Computed values

DFT-HSE06 gives the Si⁰ → Si³⁺ → O diffusion pathway of B at the Si(110)/SiO2 interface (model E, entry 2, Si–Si = 2.30 Å, Si–O–Si = 121°, charge state +1) a defect formation energy E_form (atom referenced to its energy in c-Si, reference host in the same charge state) of 1.29 eV, an energy after the jump minus energy before of 0.304 eV and a migration barrier E_m of 1.85 eV.
r2SCAN (CP2K, on a learned potential's structure) predicts that P hopping along Si⁰-Si²⁺-O at a Si(001)/SiO2 interface, model A (entry 50: Si-Si 2.35 Å, Si-O-Si 148°) with charge +1 has a defect formation energy E_form (atom referenced to its energy in c-Si, reference host in the same charge state) of 1.75 eV and a migration barrier E_m of 1.26 eV.
DFT-HSE06 gives F migration along Ge–O–Si³⁺ (Ge on a Si³⁺ site) at the Si(110)/SiO2 interface in charge state -1 (model D, across bridge 13, Si–O–Si angle 137°) a defect formation energy E_form (atom referenced to its energy in c-Si, reference host in the same charge state) of -1.93 eV and a migration barrier E_m of 1.80 eV.
r2SCAN (CP2K, relaxed) predicts that the Si⁰ → Si³⁺ → O diffusion pathway of Ga at the Si(110)/SiO2 interface (model E, entry 2, Si–Si = 2.30 Å, Si–O–Si = 121°, charge state +1) has a defect formation energy E_form (atom referenced to its energy in c-Si, reference host in the same charge state) of -0.18 eV and a migration barrier E_m of 0.152 eV.
r2SCAN (VASP, on a learned potential's structure) gives B hopping along Si³⁺-O-C(for Si³⁺) at a Si(110)/SiO2 interface, model E (across 21: Si-O-Si 139°) with charge +1 a defect formation energy E_form (atom referenced to its energy in c-Si, reference host in the same charge state) of 1.03 eV and an energy after the jump minus energy before of -2.15 eV.
r2SCAN (CP2K, relaxed) gives F hopping along Si³⁺-O-Si⁴⁺ at a Si(111)/SiO2 interface, model A (across 22: Si-O-Si 141°) at -2.4% strain with charge -1 a defect formation energy E_form (atom referenced to its energy in c-Si, reference host in the same charge state) of -3.08 eV and a migration barrier E_m of 2.66 eV.
PET-MAD (a learned potential) predicts that O hopping along O-Si⁴⁺-O in amorphous SiO2, model E (around 40: Si-O-Si 123° and 119°) with charge -1 has a defect formation energy E_form (atom referenced to its energy in c-Si, reference host in the same charge state) of 3.97 eV and an energy after the jump minus energy before of 1.09 eV.
DFT-HSE06 gives the Si(0)-Si(III)-O hop of H at the interface of (110) silicon with SiO2 (structural model H, entry 52, 2.31 Å Si-Si bond, 146° Si-O-Si angle, strain +1.0%, system charge +1) a defect formation energy E_form (atom referenced to its energy in c-Si, reference host in the same charge state) of -1.70 eV, an energy after the jump minus energy before of 0.224 eV and a migration barrier E_m of 1.30 eV.
PET-MAD (a learned potential) gives the H diffusion hop along the Ga–Si³⁺–O path with Ga on the Si⁰ site in Si(110)/SiO2 interface model H (entry 52, d(Si–Si) = 2.31 Å, ∠Si–O–Si = 146°) at strain ε = +4.0% and charge q = +1 a defect formation energy E_form (atom referenced to its energy in c-Si, reference host in the same charge state) of -1.62 eV and an energy after the jump minus energy before of 0.863 eV.
PET-MAD (a learned potential) predicts that Se hopping along O-Si⁴⁺-O in amorphous SiO2, model B (around 110: Si-O-Si 144° and 135°) at -2.1% strain with charge -1 has a defect formation energy E_form (atom referenced to its energy in c-Si, reference host in the same charge state) of 2.99 eV and a migration barrier E_m of 0.652 eV.
PET-MAD (a learned potential) predicts that a-SiO2 model A with Ca migrating along O-Si(IV)-O around site 111 (Si-O-Si = 150° and 136°, charge state +2) has a defect formation energy E_form (atom referenced to its energy in c-Si, reference host in the same charge state) of -4.17 eV and an energy after the jump minus energy before of 0.00159 eV.
DFT-HSE06 predicts that Li hopping along O-Si⁴⁺-O at a Si(001)/SiO2 interface, model B (around 30: Si-O-Si 153° and 157°) with charge +1 has a defect formation energy E_form (atom referenced to its energy in c-Si, reference host in the same charge state) of -2.53 eV, an energy after the jump minus energy before of -0.145 eV and a migration barrier E_m of 0.294 eV.
r2SCAN (CP2K, on a learned potential's structure) gives Si hopping along Si³⁺-Si³⁺-O at a Si(001)/SiO2 interface, model B (entry 3: Si-Si 2.26 Å, Si-O-Si 128°) with charge +2 a defect formation energy E_form (atom referenced to its energy in c-Si, reference host in the same charge state) of 3.94 eV and a migration barrier E_m of 0 eV.